DFT results

Calculations on MgPd7As2 in I4/mmm with DFT-r2SCAN yield a ΔH_f of -0.5 eV/atom. With r2SCAN+U, we obtain for the point defect V(Cr) (q = 0) in Cr1 Ge1 O4 in Cmmm (chromium chemical potential at its upper limit) an energy of formation of 9.6 eV. Calculations on Sb12SiO20 in I23 with DFT-r2SCAN yield a density of 6.13 g/cm^3, a ΔE vs. competing phases of 69 meV/atom and a cohesive energy E_c of 4.27 eV/atom. With DFT-r2SCAN, we obtain for Ni2 Pt1 V1 in P4/mmm a ΔH_f of -0.3 eV/atom. Calculations on Mg2Ru3O8 in C2/m with DFT-r2SCAN yield a ΔH_f of -1.6 eV/atom. With HSEsol, we obtain for Cs5AsS4Cl2 in Amm2 a net magnetization of 0.0 Bohr magnetons per atom. With DFT-r2SCAN, we obtain for the point defect V(N) (q = 0) in B1 N3 Ti4 in C2/m a change in net magnetic moment per vacancy of 0.00 μB. Calculations on Eu1 In3 Zn1 in I4mm with r2SCAN+rVV10 yield a volume of 25 Å³/atom. With vdW-DF3-opt2, we obtain for Hg1 S2 Zr1 in P-1 a net magnetization of 0.0 Bohr magnetons per atom. Calculations on ZnGaAlSe4 in I-4 with an optimally tuned hybrid with spin-orbit coupling yield a calculated bandgap energy of 3.4 eV. With r2SCAN+rVV10, we obtain for Cs1 Cu1 S4 Y2 in Cmcm a density of 4.36 g/cm^3, a ΔE vs. competing phases of -16 meV/atom and a cohesive energy E_c of 5.16 eV/atom. With DFT-r2SCAN, we obtain for Cu3 Ta1 in P4/mmm a net magnetization of 0.0 Bohr magnetons per atom. With the study of a defect (r2SCAN, against HSE06's band edges), we obtain for the point defect Cd(i) in dibarium trisilicate in P21 a mid-gap defect formation energy in the most favourable chemical-potential limit of 2.15 eV and a midgap interstitial formation energy E_form relative to the elemental phase of 2.15 eV. With DFT-r2SCAN, we obtain for Cu1 Dy2 Ni2 in Immm a mean energy for a set of vacant lattice sites of 1.50 eV. With r2SCAN+rVV10, we obtain for Ni1 Te2 V1 in Pmna a volume of 22 Å³/atom. With DFT-r2SCAN, we obtain for β1-trinickel silicide a bulk modulus B of 241 GPa.